First-principles data

Compound; Case; Functional; Remark; Result
amorphous SiO2 with 4.1 OH groups per square nanometer; reaction O-H* + SiH3(NSi2H6) → O-SiH3* + disilazane (first ligand exchange), 1.45 nm² simulation cell; transition-state theory on ωB97M-V//r²SCAN+rVV10; "r2SCAN+rVV10 missed its lab check on barriers; one patch of a glass that a learned potential made"; "log10 k_ads→TS (k in s⁻¹) at 300 °C 6.0; log10 k_ads→TS (k in s⁻¹) at 400 °C 6.7"
solid Ti(C7H7)(C5H5) (C7H7 has SMILES C1=CC=C[CH-]C=C1); molecular crystal, space group Pnma, 4 formula units per primitive cell, hypothetical packing copied from the Zr analogue; rev-vdW-DF2; "this method missed its lab check on differences between like compounds; this functional's sublimation energies depend on the pseudopotentials"; "electronic energy change on sublimation (no vibrational terms) 103.1 kJ/mol; enthalpy of sublimation at 298 K 97.0 kJ/mol; energy cost of breaking up the lattice into free molecules without geometry relaxation 104.1 kJ/mol; ΔE_relax (isolated molecule, crystal geometry → optimized geometry) -1.0 kJ/mol"